DFT results

Crystal  Space group  Method  Remark  Mixing energy relative to Na₃TeF and Li₃TeF in the Pm3̄m structure [meV per atom]
tetragonal LiNa₂TeF  P4/mmm, no. 123  DFT (PBEsol)  doubtful: the cell and its end members may not have kept one structure  40.22